Computed values

1. Si$_3$Ge:Ga (P-4m2, [Ga] = 2.5×10²⁰ cm⁻³, 0.694% of Si sites), ordered alloy host, neutral periodic dopants, site surrounded by 2 Si and 2 Ge, undoped r2SCAN lattice kept, Wyckoff site symmetry mm2, no SOC: TASK on r²SCAN geometries (remark: not checked against measurements; another form is close in energy, and other methods may prefer it) M$_{rms}$·V$_{cell}$ for dopant scattering of holes (q = 0.40 Å⁻¹, states 0.08 eV from E$_v$) 220 eV Å³
2. m-ZrO$_2$, nearest-neighbor O$_{i}$–Nb$_{Zr}$ pair, charge 0, spin 1/2, about C1 symmetry, nucleus: Nb with 7 O at 1.92 to 2.39 Å, part of the defect, 3.72 Å from the atom with the most spin: DD-PBE0 on HSE06 geometries (remark: not checked against measurements; this charge is never the stable one) ⁹³Nb quadrupole coupling constant e²Qq/h -82.6 MHz
3. Ti at the coincidence interface of Rh(111) with N-terminated wurtzite AlN(000-1), most stable site, one solute atom per 0.75 nm², matched at 4:3 surface cells, rotated by 30°, AlN strained by -0.1% and -0.1%: DFT-r2SCAN (remark: an idealized interface, with no sites tried inside the AlN) minimum Ti-N distance from the solute 2.26 Å, minimum Ti-Rh distance from the solute 2.58 Å, minimum Ti-Al distance from the solute 2.81 Å, Q$_{Bader}$(Ti solute) 1.68 e, volume of the Voronoi polyhedron around the Ti solute 12.9 Å^3
4. polar orthorhombic (Pca21) ZrO2 with Ce on 12.5% of the cation sites, (001) film at 0% biaxial strain, one quasi-random Zr28Ce4O64 cell, uniform polarization reversal with the polar and spacer layers swapping roles: r²SCAN+rVV10 volume per cation site at the transition state 34.89 Å^3, calculated energy band gap (at the transition state) 2.49 eV
5. the aqueous cleavage of the Si-O bond of Si(OSiH3)2(OCH3)-OSiH3 (a cluster model of SiO2) by H3PO4, 3 further explicit waters, etchant at 1 mol/L, associative path: LC-ωPBE-D3(BJ)/SMD//B3LYP-D4 (remark: this method missed its lab check) product-complex free energy at 25 °C, referenced to the free reactants 25.4 kJ mol⁻¹
6. InGaZnO4 (P2/m), Al on Ga's site next to interstitial F, with its cations ordered, net spin 2 μB at charge +1 and 1 μB at charge 0: DD-r²SCAN (remark: the same atoms are lower as another defect) (0/+1) level relative to the valence band maximum 1.06 eV, (0/+1) level's depth below the conduction band minimum 3.03 eV
7. 4H-SiC (P6$_3$mc), nearest-neighbor S$_{C}$–Ga$_{Si}$ pair, 4H polytype, charge 0, spin 1/2, on the hexagonal site of C and the hexagonal site of Si, about C1 symmetry, nucleus: C with 4 Si at 1.84 to 1.89 Å, 1.84 Å from the atom with the most spin: PBEsol on HSE06 geometries (remark: may not be the lowest state of this charge; the cell is far too small for this state; sensitive to the k-mesh; rough, as it's sensitive to the k-mesh) A$_{iso}$(¹³C) 40.2 MHz, dipolar ¹³C hyperfine coupling constant T (A∥ = a$_{iso}$ + 2T) -0.29 MHz
8. amorphous In-Ga-Zn oxide (In:Ga:Zn = 5:1:3), Zn atom (bonded to 5 O; 3.73 Å from the defect) at an O vacancy holding one H (charge -1; as H on metal; the missing O was bonded to 2 In and 2 Zn; nearest metals Zn at 1.7 Å, Zn at 2.0 Å, In at 2.3 Å, In at 2.4 Å and Ga at 3.5 Å): DFT-r2SCAN (remark: such values missed their lab check; a learned potential made the glass; it may ionize in a larger cell; metals trap two of the electrons, and in HSE06 such forms are almost never as stable as charge +1) QCC C_Q for Zn-67 18.7 MHz, electric field gradient asymmetry parameter 0.65
9. bare Al(111), N atom (bonded to 2 C and Sn; one of 2 alike) of intact adsorbed Sn(NMe2)4, coverage 0.91 per nm²: r²SCAN+rVV10 (remark: partly dissociated, with a bond stretched by over 18%; at best metastable, as a reacted form is lower) d$_{min}$(N–C) 1.44 Å, max. N-C bond distance 1.45 Å, N-Sn bond distance 2.07 Å, vertical position with respect to the top non-H surface atom prior to adsorption 4.2 Å
10. α-GaN, nearest-neighbor Li$_{Ga}$–Al$_{Ga}$ pair, spin-polarized, total moment 1 μB at charge state -1 and 0 μB at charge state -2: HISS + one-dimensional multiphonon theory with HSE06 coupling (remark: from an extrapolated curve; other routes probably dominate; such values missed their lab check badly, and real capture can be far faster) hole capture cross section by direct multiphonon emission at 300 K for the defect in charge state -2 3.3e-17 cm²
11. amorphous gallium-zinc oxide (2:1 Ga:Zn), Zn atom (bonded to 4 O; to 5 O without the defect; 2.36 Å from the defect) at interstitial H (charge -1; as a hydroxyl; nearest metals Ga at 2.2 Å, Ga at 2.2 Å, Zn at 2.4 Å, Ga at 2.9 Å and Ga at 3.1 Å): DFT-r2SCAN (remark: not checked against measurements; a learned potential made the glass; metals trap two of the electrons; without the cell's charged background, about 0.2 eV higher per unit of positive charge; with the core hole its sign may differ) initial-state zinc 1s core-electron binding energy minus its mean value in the film without defects 0.51 eV, initial-state Zn 1s core-level binding energy shift relative to the same atom in the defect-free structure 0.31 eV
12. wurtzite GaN with 12.5% Mg and 4.17% Mo on the cation sublattice, stress-free, single Ga$_{40}$Mg$_6$Mo$_2$N$_{48}$ special quasirandom structure, collective polarization reversal through the hexagonal-BN-like intermediate: DFT (LDA) (remark: not checked against measurements) polarization switching barrier 321.9 meV per formula unit, energy difference between the reversed and initial states at fixed dopant positions 6.1 meV per formula unit, ½ΔP on switching, c-axis component 132.2 μC/cm2
13. low-cristobalite SiO$_2$(101) (single-silanol coverage: 4.9 nm⁻²), band of the Si-O stretch of OH bonded to Si (mixed with the motion of the slab's own bonds; bend of OH bonded to Si; 2 modes per cell) at the reacting site before the step O-SiMe3* + InMe3 → O-InMe2* + SiMe4 (earlier: SiMe3(NMe2) binds at O-H and loses NMe2 as HNMe2), lateral cell size 1.6 nm²: r²SCAN+rVV10 (remark: such values missed their lab check in r2SCAN+rVV10) ν̃_harm of the band's lowest-wavenumber component 952 cm-1, harmonic wavenumber of the highest mode in the band 979 cm-1
14. o-phase Hf$_{0.5}$Zr$_{0.5}$O$_2$ MIM stack (TiN(111) electrodes, O excess of 5.6 atoms nm⁻²), Hf atom (bonded to 1 N at 2.01 Å and 6 O at 2.10 to 2.38 Å; bonded to the added N; 2.9 Å into the orthorhombic Hf0.5Zr0.5O2 from the electrode's outer plane that the polarization points towards) at N on O's site (4.0 Å into the orthorhombic Hf0.5Zr0.5O2 from the electrode's outer plane that the polarization points towards) in a stack: PBEsol ΔSCF on r²SCAN geometries (remark: atoms' shifts narrowly missed their lab check; one small model of the interface; the oxide has a head-to-head domain wall; a final state screened by an electron from the metal, up to 1 eV under the poorly screened one; the oxide's binding energies are probably too high) Hf 4f binding energy relative to gas-phase HfF$_4$ (solid referenced to the Fermi level, gas to the vacuum level) -8.28 eV
15. bare Cu(111), surface Cu atom (bonded to 9 Cu, and to N of the adsorbate; 0.2 Å above the adsorbate-free surface's top heavy atom) beside intact adsorbed SiH2(NHtBu)2, coverage 0.67 per nm²: r²SCAN+rVV10 lower end of the Cu–Cu bond-length range 2.50 Å, longest Cu-Cu bond distance 2.63 Å, substrate–adsorbate bond distance d(Cu–N) 2.22 Å
16. Si(100)-(2×1):F with F–Si–Si–F dimers, Cl atom (bonded to Zr; one of 4 alike) of intact adsorbed ZrCl4, coverage 0.85 × 10¹⁴ cm⁻²: HSE06 ΔSCF on r²SCAN+rVV10 geometries (remark: its lab check passed, but had no case like this; at best metastable, as a reacted form is lower) Cl 2p3/2 BE (vs. E$_{vac}$ of the adsorbate-free surface, one-point calibration to experiment) 204.90 eV
17. abstraction reaction Pt(CH$_3$)$_2$(CO)$_2$ + Cl → Pt(CH$_2$)(CH$_3$)(CO)$_2$ + HCl in the gas phase: ωB97X-D3(BJ) entropy of reaction at 298 K and 1 bar 20.9 J/(mol K), ZPE correction to ΔH$_{rxn}$ -16.4 kJ mol⁻¹
18. metal–ferroelectric–metal stack (P4mm KNbO$_3$ (001) film, VN (001) electrodes, short-circuited), 16 cation planes thick, ending in NbO2 below and KO above, rock-salt VN strained to fit the film, started as one domain, polarized toward the top interface, polarity named as it started, planes counted from the interface that the polarization points away from: r²SCAN+rVV10 (remark: not checked against measurements; the film split into two opposed domains, so its polarization and field are only means) average atoms-in-molecules (AIM) charge per cation in cation layer 13 2.79 e, average atoms-in-molecules (AIM) charge per cation in cation layer 14 0.83 e, average atoms-in-molecules (AIM) charge per cation in cation layer 15 2.72 e, average atoms-in-molecules (AIM) charge per cation in cation layer 16 0.81 e
19. gaseous GaCl2(PH3), name: dichloro(phosphine)gallium: binary-encounter-Bethe (BEB) theory on G0W0 levels//ωB97X-D3(BJ) (remark: this method missed its lab check) peak electron-impact TICS 15.2 Å²
20. beta-Ga2O3 (C2/m), Li on Ga's site next to Sn on Ga's site, in its lowest form at each charge: DFT-r2SCAN (remark: the supercell may bias an open shell's anisotropy; not checked against measurements) strain derivative of the defect formation energy, dE_f/dε, for biaxial tension in the (001) plane, q = +1, E$_F$ at the VBM -177 meV/%, dE_f/dε (uniaxial stress ∥ [100], tensile ε > 0, q = +1, E$_F$ = E$_{VBM}$) -77 meV/%
21. freestanding (001)-oriented antipolar Pbca HfO$_2$ thin film with a thickness of 6 cation layers, hkl for a 10.0 × 5.2 × 5.0 Å cell, ε$_{biax}$ = -1.5%, bare: LDA on r²SCAN+rVV10 geometries (remark: not checked against measurements; it may have no barrier to the lower form; only metastable) surface energy σ (mean of both faces, relative to the equally strained crystal) 2.07 J m⁻², energy relative to the unstrained bulk monoclinic (P21/c) phase 575.0 meV per cation, magnitude of the vacuum potential step across the slab 0.00 eV
22. Cu_Ga near the a-Al$_2$O$_3$/a-InGa$_3$Zn$_2$O$_8$ interface, at a depth of 0.4 Å in amorphous InGa$_3$Zn$_2$O$_8$ from interface 1, 4-fold coordinated by O: DFT-HSE06 (remark: one site in one model; a broken-symmetry spin state; its depth differs with its charge; this method missed its lab check) isotropic hyperfine coupling constant A$_{iso}$ of the 17O nucleus with the most spin density, charge state +4 -42.5 MHz
23. GaAs (F-43m), As on Ga's site at the perfect screw dislocation, Burgers vector 1/2⟨110⟩, line along ⟨110⟩, core structure: glide set, reconstructed with a double period, one defect per 16.0 Å of line: DFT-r2SCAN (remark: this method missed its lab check in Si) defect–dislocation binding energy at midgap E$_F$, q = 0 at the core and q = +1 in the bulk, positive for attraction 1.32 eV, defect–dislocation interaction energy at defect charge q = +2, with attraction counted as positive 1.26 eV, defect–dislocation interaction energy at defect charge q = +1, with attraction counted as positive 1.22 eV, defect–dislocation interaction energy at defect charge q = 0, with attraction counted as positive 1.45 eV
24. gas-phase dissociative ionization e⁻ + ScCl2(NMe2) → ScCl(NMe2)⁺ + Cl + 2 e⁻: B2GP-PLYP-D3(BJ)//ωB97X-D3(BJ) (remark: not checked against measurements) E$_{th}$ (thermochemical, 0 K) 11.42 eV
25. amorphous indium-zinc oxide (1:3 In:Zn), Zn atom (bonded to 4 O; 2.83 Å from the defect) at an O vacancy (charge +2; the missing O was bonded to 1 In and 2 Zn; nearest metals Zn at 2.2 Å, In at 2.2 Å, Zn at 2.2 Å, Zn at 2.5 Å and Zn at 2.8 Å): LAK on r²SCAN geometries (remark: such values missed their lab check; a learned potential made the glass) QCC C_Q for Zn-67 14.9 MHz
26. dissociation of adsorbed Si$_3$H$_8$ into adsorbed SiH$_3$SiHSiH$_3$ and adsorbed H on Ni-terminated δ-Ni$_2$Si(100), axes ordered b < a < c, at a CO precoverage of 5.7 nm⁻², simulation cell of 1.05 nm² in the surface plane: harmonic transition-state theory on r²SCAN+rVV10//rev-vdW-DF2 (remark: the same calculation in rev-vdW-DF2 missed its lab check on clean surfaces' barriers; the layer rearranges into a higher form than its reference, and a lower one may exist; an adsorbate has partly split) log10 of the backward rate constant in site⁻¹ s⁻¹ at 300 °C and unit coverages 3.8
27. cluster of 3 Nb atoms on adsorbate-free tetragonal W$_2$N(001) isostructural with β-Mo$_2$N, lowest-energy isomer identified, without surface reaction: DFT-PBEsol (remark: the same calculation in r2SCAN+rVV10 missed its lab check; rests on an intact structure that is metastable against reacting with the surface; the program warned about an electronic state; the surface is metastable, as it has a lower form) E$_{bind}$ per atom, free-atom reference (positive = stable) 6.88 eV
28. Ta$_2$N (P-3m1), freestanding [2-1-10]-oriented nanowire, 0.47 nm in diameter,, longitudinal transport at 300 K, one 4-atom Ta$_2$N$_2$ unit per period: PBEsol on rescaled r²SCAN geometries (remark: not checked against measurements) ballistic conductance at -0.2 eV relative to the Fermi level 1.99 G₀, ballistic conductance at -0.1 eV relative to the Fermi level 1.95 G₀, ballistic conductance at +0.1 eV relative to the Fermi level 1.25 G₀, ballistic conductance at +0.2 eV relative to the Fermi level 1.95 G₀
29. interstitial O near the interfaces of HfO$_2$ on an interfacial SiO$_2$ layer on Si(110), 0.9 Å into the amorphous SiO2 from interface 3, the second interface of SiO2 with HfO2, bonded to 1 Hf + 1 O + 1 Si at charge 0, bonded to 1 Hf + 1 Si at charge -2: TASK (remark: one site in one model; shallow levels aren't counted; includes a wider rearrangement of the stack) stable charge state throughout the Si band gap -2 e
30. loss of one H atom from adsorbed CH$_3$CHCHC to the Al/Ru-terminated RuAl(110) surface, leaving CH$_3$CCHC* and H*: r²SCAN+rVV10//rev-vdW-DF2 (remark: not checked against measurements; the slab's lower magnetic state isn't used) ΔE$_{rxn}$ (species adsorbed separately) -0.11 eV
31. CH$_2$F$_2$ adsorbed on the Rh (100) facet: optB88-vdW//rev-vdW-DF2 (remark: the same calculation in rev-vdW-DF2 missed its lab check) energy of adsorption (negative = exothermic) -0.29 eV, formation energy relative to HF(g), CH$_4$(g) and H$_2$(g) 1.36 eV
32. V_Si + H near the SiO$_2$/4H-SiC interface (polar faces), interface 1 (SiO$_2$ on the silicon face, (0001), of 4H-SiC), 0.7 Å into the 4H-SiC: DFT-HSE06 (remark: one site in one model; this method missed its lab check) trap energy E$_T$ − E$_V$ for the -2/-3 transition, with E$_V$ of 4H-SiC 2.69 eV